First-principles data

With DFT (PBEsol), we obtain for BaSr3In4As4 (space group I4mm) a cell volume per atom of 30.4 Å³/atom.